AlN(0001) with OH on three of every four top Al atoms and H2O on the fourth, with adsorbed CF2 (molecular adsorption, coverage 1.00 nm⁻²) was studied in RPBE-D3//r²SCAN+rVV10 (remark: not checked against measurements; the slab has an unscreened polarization field; the surface is metastable, as it has a lower form; at best metastable, as a reacted form is lower in r2SCAN+rVV10), where its E_ads (negative for stable adsorption) equals -0.25 eV.